Simulation summary

DD-RSH-CAM gives a Na_{Sn} center in cassiterite (tin dioxide) (remark: this charge state isn't settled) a closest sodium–oxygen distance, charge state -3 of 2.21 Å and a Na off-site displacement, q = -3 of 0.00 Å.